Computed values

PBE0 run on Al2AsSb (space group P3m1), -0.5% (0001) biaxial strain finished: calculated bandgap energy = 1.60 eV